Computed values

formula & symmetry & system & theory & result \\
\hline
In4Se3S & C2/m & - & r²SCAN+D3(BJ) & unit-cell parameter a 34.34 Å; lattice parameter b 3.984 Å; length of lattice vector c 6.896 Å; volumetric mass density 5.229 g/cm³; mean distance to the closest neighbouring atom 2.599 Å; conventional-cell β 101.4 deg \\
Al2PSb & R3m & (11-20) facet, film thickness 4.1 Å & PBEsol & mean distance to the closest neighbouring atom 2.386 Å; extent of the slab's atomic coordinates along the surface normal 2.989 Å; shortest interatomic distance 2.300 Å \\